Computed values

Crystal & System & Theory & Remark & Net s spin on the atom (in its PAW sphere) [electrons] & Net p spin on the atom (in its PAW sphere) [electrons] \\
\hline
amorphous InGaZnO4 of low density (5.53 g/cm³) & O atom (neighbours Ga at 1.81 Å (which has 3 O), Zn at 1.96 Å (4 O), In at 2.07 Å (5 O); 2.7 Å from the defect) at an O vacancy (charge +1; the missing O was bonded to 2 In, 1 Ga and 1 Zn; nearest metals Zn at 1.7 Å, Ga at 1.9 Å, In at 2.3 Å, In at 2.7 Å and Zn at 3.8 Å) & HSE06 on r2SCAN geometries & a learned potential made the glass; this form is never the stable one in HSE06 & 0.004 & 0.065 \\
amorphous oxide with a metal composition of In:Ga:Zn = 1:1:2 & O atom (neighbours Zn at 1.87 Å (which has 3 O), Zn at 1.97 Å (4 O), In at 2.05 Å (6 O); 4.19 Å from the defect) at an O vacancy holding one H (charge 0; as H on metal; the missing O was bonded to 1 Ga and 2 Zn; nearest metals Ga at 1.8 Å, Zn at 2.1 Å, Zn at 2.7 Å, Zn at 2.8 Å and Zn at 3.7 Å) & LAK on r2SCAN geometries & a learned potential made the glass; it may ionize in a larger cell; this form is never the stable one in HSE06 & 0.007 & 0.061 \\
amorphous oxide with a metal composition of In:Ga:Zn = 1:3:6 & O atom (neighbours Ga at 1.87 Å (which has 5 O), Zn at 1.94 Å (4 O), Zn at 2.02 Å (5 O), Zn at 2.33 Å (5 O); 2.52 Å from the defect) at interstitial H (charge 0; as H on metal; nearest metals Zn at 1.8 Å, Zn at 1.8 Å, Zn at 2.1 Å, Zn at 2.4 Å and Ga at 3.0 Å) & HSE06 on r2SCAN geometries & a learned potential made the glass; the structure isn't a minimum in HSE06; this form is never the stable one in HSE06 & 0.003 & 0.093 \\